According to r²SCAN, rock-salt lanthanum monoxide (Fm-3m) has an incompressibility of 135 GPa.

According to r²SCAN, Hf4ZrPd (P4/mmm) has an avg. Bader charge (Hf) of 0.41 e, an avg. Bader charge (Zr) of 0.13 e and an avg. Bader charge (Pd) of -1.46 e.